{"formula": "tetragonal HfZrNb₂O₈", "sg": "P4̄m2, tetragonal", "case": "+1.5% biaxial strain in the (001) plane", "xc": "DFT-PBEsol", "remark": "doubtful", "N(E) within ~0.4 eV of E_F [states/eV per atom]": 0.503}